First-principles data

When the KTaO3(110)/RbTmO2(10-11) heterointerface is calculated with r2SCAN+rVV10 with HSE06 band edges (remark: 4f levels left out), the valence band offset Ev(film) − Ev(substrate) is -0.722 eV and the conduction band offset Ec(film) − Ec(substrate) is -2.41 eV.

We ran r2SCAN+rVV10 with HSE06 band edges on the BeTe(100)/GeF2(100) heterointerface and found that its valence band offset Ev(film) − Ev(substrate) is 2.46 eV and its conduction band offset Ec(film) − Ec(substrate) is -0.296 eV.

We ran r2SCAN+rVV10 with HSE06 band edges on the LiBr(110)/La2Zr2O7(110) heterointerface and found that its valence band offset Ev(film) − Ev(substrate) is -0.0125 eV and its conduction band offset Ec(film) − Ec(substrate) is 0.574 eV.

We ran r2SCAN+rVV10 with HSE06 band edges on the BaO(100)/RbH(100) heterointerface, fit 2 and found that its valence band offset Ev(film) − Ev(substrate) is 0.0474 eV and its conduction band offset Ec(film) − Ec(substrate) is -0.628 eV.

We ran r2SCAN+rVV10 with HSE06 band edges on the hexagonal BN(0001)/SrMg2Bi2(0001) heterointerface, fit 2 and found that its valence band offset Ev(film) − Ev(substrate) is -3.70 eV and its conduction band offset Ec(film) − Ec(substrate) is 1.25 eV.

When the MgBr2(0001)/Na2Te(111) heterointerface is calculated with r2SCAN+rVV10 with HSE06 band edges, the valence band offset Ev(film) − Ev(substrate) is -3.56 eV and the conduction band offset Ec(film) − Ec(substrate) is -0.819 eV.

We ran r2SCAN+rVV10 with HSE06 band edges on F-43m AlSb(110) on I-42d CuInTe2(110) and found that its valence band offset Ev(film) − Ev(substrate) is -0.0565 eV and its conduction band offset Ec(film) − Ec(substrate) is 0.666 eV.

When Fm-3m CaO(100) on Cmc21 SrBi2Ta2O9(100) is calculated with r2SCAN+rVV10 with HSE06 band edges, the valence band offset Ev(film) − Ev(substrate) is -0.0754 eV and the conduction band offset Ec(film) − Ec(substrate) is 1.50 eV.

We ran r2SCAN+rVV10 with HSE06 band edges on the TiO2(112) (I4_1/amd)/BaSe(100) heterointerface and found that its valence band offset Ev(film) − Ev(substrate) is -3.20 eV and its conduction band offset Ec(film) − Ec(substrate) is -2.28 eV.

When the ZnTe(110)/BaCu2Se2(001) heterointerface is calculated with r2SCAN+rVV10 with HSE06 band edges, the valence band offset Ev(film) − Ev(substrate) is -0.265 eV and the conduction band offset Ec(film) − Ec(substrate) is 0.0789 eV.

When the AgCl(100)/Bi2Se3O10(100) heterointerface is calculated with r2SCAN+rVV10 with HSE06 band edges, the valence band offset Ev(film) − Ev(substrate) is 2.51 eV and the conduction band offset Ec(film) − Ec(substrate) is 0.177 eV.

We ran r2SCAN+rVV10 with HSE06 band edges on P21/m ZrSe3(001) on R-3c IrF3(01-12) and found that its valence band offset Ev(film) − Ev(substrate) is 0.0339 eV and its conduction band offset Ec(film) − Ec(substrate) is -2.25 eV.